Calculations on the reaction [C8H17S]* + HfCp(NMe2)3 → NMe2* + [C8H17S]Hf(C5H5)(NMe2)2 (HfCp(NMe2)3 = (cyclopentadienyl)tris(dimethylamido)hafnium) at a full inhibitor layer of 1-octanethiol (bound by OctSH → C8H17S* + ½ H2; 5.7 per nm²), less one molecule per cell, on bare Ru(0001) (1.57 nm² cell, gas at 10 Pa) with transition-state theory on r2SCAN+rVV10 (remark: not checked against measurements; from a constrained structure, not a true saddle; the reference layer relaxed to a lower form; with estimated vibrations) yield a log10 of the frequency factor for reaction of the adsorbed molecule in s⁻¹ at 250 °C of 8.4 and a lg(k/s⁻¹) for the reaction starting from the adsorbed state, 250 °C of -43.8. Calculations on the reaction [C6H5N]H* + Mo(NtBu)2(NMe2)2 → [C6H5N]Mo(NtBu)2(NMe2)* + HNMe2 (Mo(NtBu)2(NMe2)2 = bis(tert-butylimido)bis(dimethylamido)molybdenum) at a full inhibitor layer of aniline (bound by aniline → C6H6N* + ½ H2; 2.7 per nm²) on bare tungsten(110) (1.48 nm² slab cell, gas phase at 10 Pa) with transition-state theory on r2SCAN+rVV10 (remark: not checked against measurements; from a constrained structure, not a true saddle; with estimated vibrations) yield a log10 of net reaction events per site per second at 150 °C, disregarding competing reactions of -8.2, a log10 of net reaction events per site per second at 250 °C, disregarding competing reactions of -7.9 and a log10 of net reaction events per site per second at 350 °C, disregarding competing reactions of -7.6. Calculations on the reaction C2H3O2* + H2 → AcOH + H* at a full inhibitor layer of acetic acid (bound by AcOH → C2H3O2* + ½ H2; 5.6 per nm²) on TiN (100), bare (simulation cell cross-section 1.78 nm²) with RPBE//r2SCAN+rVV10 (remark: r2SCAN+rVV10 missed its lab check on layers' densities and losses; a lower path may exist; the saddle may be that of another motion; the top comes before the co-reactant splits) yield a transition-state energy relative to the adsorbed state of 1.32 eV and a ΔE<sub>TS</sub> (vs. separated reactants) of 1.41 eV. Calculations on bis(ethylcyclopentadienyl)ruthenium adsorbed on a full inhibitor layer of (dimethylamino)trimethylsilane (bound by SiMe3(NMe2) + H* → SiC3H9* + C2H7N; 3.1 per nm²) on hydroxylated monoclinic HfO2(-111), with 2.3 terminal OH and 2.3 bridging OH per nm² (1.31 nm² cell) with transition-state theory on ωB97M-V//r2SCAN+rVV10 (remark: not checked against measurements; crowded by its periodic images; with estimated vibrations) yield a 150 °C rate constant for desorption as the intact molecule, as log10(k/s⁻¹) of 10.4, a 250 °C rate constant for desorption as the intact molecule, as log10(k/s⁻¹) of 11.9 and a 350 °C rate constant for desorption as the intact molecule, as log10(k/s⁻¹) of 12.9. Calculations on the reaction Mo(PhEt)2 → Mo(PhEt)* + PhEt* (Mo(PhEt)2 = bis(ethylbenzene)molybdenum) on bare copper(111) (1.48 nm² slab cell, gas phase at 10 Pa) with transition-state theory on rev-vdW-DF2//r2SCAN+rVV10 (remark: this method missed its lab check on sticking probabilities; crowded by its periodic images; the adsorbed molecule is an ion; the path was followed in a higher electronic state; the saddle covers only part of the step) yield an Arrhenius E<sub>a</sub> of the reaction from the adsorbed state at 250 °C of 1.50 eV and a lg(k/s⁻¹) for the reaction starting from the adsorbed state, 250 °C of -1.7. With ωB97M-V//r2SCAN+rVV10, we obtain for MoOCl4 adsorbed on non-crystalline SiO<sub>2</sub> with an areal fluorine density of 4.1 atoms nm⁻² (simulation cell cross-section 1.45 nm²) (remark: not checked against measurements; one patch of a glass that a learned potential made; the slab has a lower form) a molecular E<sub>ads</sub>, negative for exothermic adsorption of -0.77 eV.